First-principles data

When the reaction 2 Ni(dmap)2(g) + 2 SiHCl3(g) → Ni2Si(s) + 4 CH3N(CH3)CH2C(CH3)O(g) + SiCl4(g) + 2 H2(g) + 2 HCl(g) (dmap: 1-dimethylamino-2-propoxide) is calculated with RPBE//rev-vdW-DF2 (remark: this method missed its lab check, putting depositions too far uphill), the ZPE-uncorrected reaction energy (electronic energies only) is 0.31 eV, the Gibbs free energy change at 200 °C for gaseous reactants and products each at 1 bar is -4.72 eV, the Gibbs free energy change at 300 °C for gaseous reactants and products each at 1 bar is -5.62 eV and the Gibbs free energy change at 400 °C for gaseous reactants and products each at 1 bar is -6.53 eV.

When Ca on Al's site in wurtzite AlN (P63mc) (charge -1, atom: N with 3 Al at 1.82 to 1.83 Å and 1 Ca at 2.19 Å, 2.2 Å from the defect) is calculated with PBEsol ΔSCF on r2SCAN geometries (remark: such values missed their lab check), the ΔBE(N 1s) vs. defect-free bulk is -1.41 eV.

We ran r2SCAN meta-GGA on polar orthorhombic (Pca21) HfO2 with Ba on 6.25% of the cation sites and compensating vacancies on 3.12% of the O sites (stress-free, Hf30Ba2O62 SQS supercell, one configuration) and found that its εr^S (static, mean) is 22.5, its κ along the long axis a (static, fixed strain) is 20.8, its clamped static relative permittivity along b is 22.6 and its polar-axis (c) static dielectric constant, strain-clamped is 24.1.

We ran HSE06 (relaxed in HSE06) on F_O in amorphous In-Ga oxide (In:Ga = 1:5) (at an O site with original Ga–O bond lengths of 1.85, 1.87 and 1.95 Å) (remark: a learned potential made the glass; not checked against measurements; one site in one model; may include the glass's own relaxation; the ion has left its site, so it's more like an interstitial near a neutral vacancy) and found that its (-/+) transition level below the conduction band is -0.32 eV.

When the reaction Ru(dmbd)(CO)3 → C9H9O3Ru* + H* (by C-H scission; Ru(dmbd)(CO)3 = tricarbonyl(2,3-dimethylbutadiene)ruthenium) at a full inhibitor layer of ethanol (bound by EtOH → C2H5O* + ½ H2; 5.7 per nm²) on clean (0001) facet of Ru (surface cell area 1.57 nm²) is calculated with r2SCAN+rVV10 (remark: an unconfirmed saddle; the inhibitors move aside, over an unknown barrier), the Bader charge of the reacting C atom at the transition state is -0.17 e and the Bader charge of the reacting H atom at the transition state is -0.06 e.

We ran scalar-relativistic CCSD(T) on the Ca + Pb system (two neutral atoms in free space) (lowest state found, referenced to the free atoms) (remark: not checked against measurements) and found that its interaction energy at a separation of 0.45 Å is 3085.7 eV, its interaction energy at a separation of 0.5 Å is 2255.6 eV, its interaction energy at a separation of 0.6 Å is 1286.1 eV, its interaction energy at a separation of 0.7 Å is 755.4 eV, its interaction energy at a separation of 0.8 Å is 461.1 eV and its interaction energy at a separation of 0.9 Å is 294.4 eV.

When the reaction CH3NC(CH3)O* → CH3C(O)NCH2* + H* on Rh(111) is calculated with harmonic transition-state theory on optB88-vdW//rev-vdW-DF2 (remark: the same calculation in rev-vdW-DF2 missed its lab check on barriers), the log10 of the forward rate coefficient in s⁻¹ at 200 °C is 5.6, the log10 of the forward rate coefficient in s⁻¹ at 300 °C is 6.8, the log10 of the forward rate coefficient in s⁻¹ at 400 °C is 7.6 and the log10 of the site-normalized backward rate constant in s⁻¹ at unit coverages, 300 °C is 6.0.

When the band of the antisymmetric Si-H stretch of SiH2 bonded to two Si (one mode per cell) at the reacting site after the step Si2H6(g) → Si2H5* + H* (at the two atoms of one dimer (bare Si and bare Si)) on Si (001) (2×1 phase, H-capped elsewhere) (2.4 nm² surface cell) is calculated with r2SCAN+rVV10 (remark: the product may have lower forms), the mean bond distance of the stretching bonds is 1.489 Å and the Cartesian force constant of the bonded pair projected onto the bond axis is 16.3 eV/Å².

When the gas-phase dissociative ionization e⁻ + SnMeBr2 → SnMeBr⁺ + Br + 2 e⁻ is calculated with r2SCAN-D4//ωB97X-D3(BJ) (remark: not checked against measurements), the 0 K thermochemical threshold energy is 10.49 eV.

When O vacancy with added H near the amorphous SiO2/amorphous InGaZnO4 interface (model 2) (5.7 Å into the a-SiO2 from interface 2) is calculated with HSE06 hybrid DFT (remark: one site in one model; the passivant doesn't stay bonded at the defect; binding against interstitial H probably comes from the glass's unlike sites, not an attraction; its depth differs with its charge; not checked against measurements), the hydrogen binding energy with respect to interstitial H 5.0 Å into amorphous SiO2 (positive = bound), Fermi level in the middle of the amorphous InGaZnO4 band gap is 0.35 eV.

We ran scalar-relativistic LDA on the P + Zr system (two neutral atoms in free space) (energies in the center-of-mass system, classical scattering by the repulsive branch of the lowest state identified) (remark: not checked against measurements) and found that its cross section for momentum transfer at an energy of 100 eV is 3.83 Å², its cross section for momentum transfer at an energy of 300 eV is 2.31 Å², its cross section for momentum transfer at an energy of 1000 eV is 1.12 Å² and its cross section for momentum transfer at an energy of 3000 eV is 0.533 Å².

When the gas-phase dissociation SiMe(OMe)⁺ → SiMe⁺ + OCH3 is calculated with ωB97M-V//ωB97X-D3(BJ) (remark: not checked against measurements), the ΔE of dissociation at 0 K is 3.60 eV.

We ran RPBE on r2SCAN geometries on Au diffusion by exchange with a vacancy in MoSi2 (molybdenum disilicide) (No. 139) (substitutional on the Mo site, paired with V_Mo) (remark: not checked against measurements; an upper bound; activation energies built on it missed their lab check) and found that its Em in the (001) plane is 5.79 eV, its upper bound on the barrier to 3D long-range migration, Em is 6.82 eV and its maximum saddle-point energy of the dopant-moving jumps, with the lowest dopant–vacancy pair as zero is 2.16 eV.

When wurtzite AlN:Sc with 33.3% cation substitution and Sc columns running along the c axis (fully relaxed Al32Sc16N48 supercell) is calculated with r2SCAN+rVV10, the cell volume normalized per cation site is 23.02 Å^3, the c/a is 1.536 and the average internal parameter u is 0.3943.

When rutile-type TiO2 with 2 substitutional Al on the Ti sublattice and 1 vacancy on the O sublattice per 16-formula-unit cell ((101) epilayer commensurately strained on RuO2, most stable atomic arrangement identified, sp. gr. P1) is calculated with r2SCAN+rVV10 (remark: not checked against measurements; the rutile cell can't hold a distortion that may lower it; for one orientation of the dopants), the effective CN of Ti atoms is 5.6, the max. Ti displacement from ideal site is 0.40 Å and the max. O displacement from ideal site is 0.19 Å.

When H interstitial in an amorphous In-Zn mixed oxide (In:Zn = 1:3 by moles of metal) (153-atom model no. 3, EF = E_CBM, chemical potential from ½H2) is calculated with HSE06 hybrid DFT (remark: a learned potential made the glass; not checked against measurements; the trap may ionise in a larger cell), the minimum formation energy across sites in the -1 charge state (O–H configuration with two electrons trapped nearby) is 0.83 eV.

We ran r2SCAN+rVV10 on rock salt GaN with Yb on 8.33% of the cation sites (stress-free, one quasi-random Ga44Yb4N48 cell) (remark: this method missed its lab check) and found that its total energy difference with respect to the wurtzite phase is 744.8 meV per formula unit.

We ran RPBE on the Σ11 (110) twist grain boundary in bcc W (remark: the same calculation in r2SCAN missed its lab check) and found that its grain boundary energy is 1.272 J/m^2.

When an N atom (bonded to 2 C and Zr, and to Ga of the surface; N-C 1.47 Å, N-Zr 2.35 Å, N-surface Ga 2.16 Å) of intact adsorbed ZrCp(NMe2)3 on a-InGaZnO4 (6.9 OH/nm²) (θ = 0.86 nm⁻²) is calculated with PBEsol ΔSCF on r2SCAN+rVV10 geometries (remark: not checked against measurements; one small patch, and a learned potential made the glass; the surface is metastable, as it has a lower form; at best metastable, as a reacted form is lower), the XPS chemical shift of N 1s relative to nitrogen bonded to 2 C and Zr in gaseous cyclopentadienyl tris(dimethylamino)zirconium is 0.11 eV.

When an isolated pair of neutral Ni and Mo atoms (lowest electronic state found, classical scattering by the repulsive part of the potential, by centre-of-mass energy) is calculated with scalar-relativistic CCSD(T) (remark: not checked against measurements; a point of its curve is missing; less sure, as one determinant describes the pair poorly), the cross section for momentum transfer at an energy of 1000 eV is 1.36 Å² and the cross section for momentum transfer at an energy of 3000 eV is 0.735 Å².

We ran rev-vdW-DF2 with HSE06 band edges on a Cu(i) center in cubic perovskite strontium titanate (Δμi = 0 for all elements, relative to the elemental phases) (remark: a lower state may be missing; not checked against measurements) and found that its midgap formation energy is 2.65 eV and its stable charge state q at midgap EF is 2 e.

When the reaction Co(iPr-dad)2(g) + Al(CH3)3(g) → CoAl(s) + 5 CH3CCH(g) + 4 HCN(g) + 17/2 H2(g) (iPr-dad: 1,4-diisopropyl-1,4-diazabutadiene) is calculated with optB88-vdW//rev-vdW-DF2 (remark: this method missed its lab check, putting depositions too far uphill), the ZPE-uncorrected reaction energy (electronic energies only) is 17.56 eV, the Gibbs free energy change at 200 °C for gaseous reactants and products each at 1 bar is 4.43 eV, the Gibbs free energy change at 300 °C for gaseous reactants and products each at 1 bar is 2.19 eV and the Gibbs free energy change at 400 °C for gaseous reactants and products each at 1 bar is -0.06 eV.

We ran HISS on a dangling bond of N3≡Ga• type near the Si3N4 interface with both polar faces of GaN (0.6 Å deep in GaN, interface 1, Ga-face (0001) GaN/Si3N4) (remark: one site in one model; a metastable level in HSE06; the same calculation in HSE06 failed its lab check on Si and SiC) and found that its +1/0 trap level above the GaN valence band edge is 3.12 eV.

When InGaZnO4 (R3m) with Nb on 11.1% of the Zn sites (1.4×10²¹ cm⁻³) (crystal with Ga and Zn in separate layers, periodic array of neutral dopants, at the undoped r2SCAN lattice, no spin-orbit coupling) is calculated with HSE06 on r2SCAN geometries (remark: not checked against measurements; its carriers are neither clearly free nor bound), the mean energy of the majority-spin Nb d level in the conduction band (above the valence band edge) is 3.77 eV, the bottom of the majority-spin Nb d level in the conduction band (above the valence band edge) is 3.73 eV, the top of the majority-spin Nb d level in the conduction band (above the valence band edge) is 3.85 eV, the filling of the majority-spin Nb d level in the conduction band is 100 % and the share on Nb of the majority-spin Nb d level in the conduction band is 73 %.